PBEsol run on ordered Zr₀.₆Ti₀.₄N(110) (space group No. 139), 8.9 Å slab finished: surface energy σ = 1.5 J/m^2
SOGGA run on I₃InSn(110) (space group No. 12), 12.9 Å slab (remark: doubtful: it includes the strain energy of another functional's geometry) finished: surface energy σ = 0.1 J/m^2